{"compound": "the reaction SiH2I2* → SiHI2* + H* on Si-terminated NbSi2(10-12) precovered with 16.3 F per nm²", "system": "1.53 nm² cell", "method": "r2SCAN+rVV10//rev-vdW-DF2", "remark": "the same calculation in rev-vdW-DF2 missed its lab check on clean surfaces' barriers; the surface itself rearranges; it may split as it lands; the layer has a lower arrangement that the search missed; the layer rearranges into a higher form than its reference, and a lower one may exist; may include a further rebuilding of the surface; only an estimate, as no saddle converged", "activation barrier relative to the adsorbed reactant [eV]": 2.25}
{"compound": "bare (0001) surface of α-Al2O3", "system": "C atom (bonded to 3 H and B; C-B 1.61 Å) of intact adsorbed BMe3, surface coverage 0.73 nm⁻²", "method": "r2SCAN ΔSCF on r2SCAN+rVV10 geometries", "remark": "not checked against measurements", "core-level C 1s binding-energy shift (relative to C bonded to 3 H and B in gaseous BMe3) [eV]": -0.67, "initial-state part of the C 1s shift (relative to C bonded to 3 H and B in gaseous BMe3) [eV]": 0.64, "final-state (screening) part of the C 1s shift (relative to C bonded to 3 H and B in gaseous BMe3) [eV]": -1.31}
{"compound": "ferroelectric orthorhombic hafnia", "system": "nearest-neighbor Y_Hf–Vac_O pair, charge +2, spin 1/2, on the O site with 3 Hf at a mean 2.10 Å, about C1 symmetry, nucleus: O with 3 Hf at 2.05 to 2.33 Å and 1 O at 2.30 Å, 2.3 Å from the atom with the most spin", "method": "DD-PBE0 on HSE06 geometries", "remark": "the electron may be partly the host's own", "isotropic hyperfine interaction with the oxygen-17 nucleus [MHz]": -42.8, "A_dip(¹⁷O) (A∥ = A_iso + 2A_dip) [MHz]": -59.5, "quadrupolar coupling constant χ of oxygen-17 [MHz]": -5.89, "Voronoi spin population of the atom [electrons]": 0.366}
{"compound": "diamond (carbon)", "system": "nearest-neighbor O_C–O_C pair, charge -1, spin 1/2, about Cs symmetry, nucleus: C with 4 C at 1.53 to 1.55 Å, 2.33 Å from the atom with the most spin, mean of 2 alike", "method": "r2SCAN on HSE06 geometries", "Voronoi spin population of the atom [electrons]": 0.035}
{"compound": "interstitial oxygen in low-density amorphous InGaZnO4 (5.24 g/cm³)", "system": "charge -2, as an oxide ion, with O bonded to Ga at 1.90 Å, Zn at 2.16 Å, In at 2.21 Å, In at 2.39 Å", "method": "r2SCAN meta-GGA", "remark": "a learned potential made the glass; a lower form exists", "harmonic wavenumber of the highest localised defect vibration (host immobilised) [1/cm]": 516, "Bader partial charge on that oxygen [e]": -1.32}
{"compound": "reaction Sc(Me-amd)Cp2* → Sc(Me-amd)(Cp)* + (Cp)* on Sc/Si-terminated ScSi(010) (axes c < a < b)", "system": "Me-amd: N,N'-dimethylacetamidinate", "method": "optB88-vdW//rev-vdW-DF2", "remark": "the same calculation in rev-vdW-DF2 missed its lab check; an adsorbate's ring lies on the surface, and has nearly left its metal", "activation barrier relative to the adsorbed reactant [eV]": 0.07}
{"compound": "elementary step *TiF4 + *Si → *TiF3 + *SiF on the Si–Ti-terminated (0001) surface of Ti5Si3", "method": "optB88-vdW//rev-vdW-DF2", "remark": "this method puts whole depositions too far uphill; the program warned about an electronic state", "energy of reaction with all species adsorbed separately [eV]": 0.09}
{"compound": "otherwise H-terminated Si(111)", "system": "band of the symmetric Si-Cl stretch of Cl bonded to Si (mixed with the Si-Si stretch of SiH bonded to two Cl and Si; one mode per cell) at the reacting site after the step SiHCl3(g) → SiHCl2* + Cl* (at two neighbouring top atoms (bare Si and bare Si)), simulation cell of 1.2 nm²", "method": "rev-vdW-DF2", "remark": "the product may have lower forms", "bond length averaged over the stretching bonds [Å]": 2.069}
{"compound": "cubic indium(III) phosphide", "space_group": "F-43m", "system": "As_In, +1 charge state with 1 unpaired e⁻", "method": "r2SCAN meta-GGA", "off-center displacement of As [Å]": 0.00}
{"compound": "diffusion of the interstitial C along the coincidence interface of RuAl(110) with Si-terminated 3C-SiC(111)", "system": "matched at 13:20 surface cells, rotated by 16.1°, SiC strained by 0.8% and -1.3%", "method": "r2SCAN meta-GGA", "remark": "this method missed its lab check; an idealized interface", "ΔE_seg (reference: same defect in bulk RuAl, negative = segregation favored) [eV]": -0.17}
{"compound": "surface reaction Si3H8(ads) + Br(ads) → SiH3SiH2SiH2(ads) + HBr(ads) on Si-terminated hexagonal MoSi2(10-11)", "method": "harmonic transition-state theory on r2SCAN+rVV10//rev-vdW-DF2", "remark": "the same calculation in rev-vdW-DF2 missed its lab check on barriers; the surface itself rearranges", "log10(kf/s⁻¹) at 200 °C, per site at unit coverages": -7.8, "log10(kf/s⁻¹) at 300 °C, per site at unit coverages": -4.3, "log10(kf/s⁻¹) at 400 °C, per site at unit coverages": -1.8}
{"compound": "pristine bixbyite-type In2O3(111)", "system": "surface In atom (bonded to 5 O, and to O of the adsorbate; 0.9 Å below the adsorbate-free surface's top heavy atom) beside intact adsorbed acetic acid, surface coverage 0.56 nm⁻²", "method": "HSE06 ΔSCF on r2SCAN+rVV10 geometries", "remark": "its calibration, in a metal, may not carry over; at best metastable, as a reacted form is lower", "In 3d5/2 core-level binding energy (CLBE, from the surface's pre-adsorption vacuum level, aligned to one measured peak) [eV]": 449.10}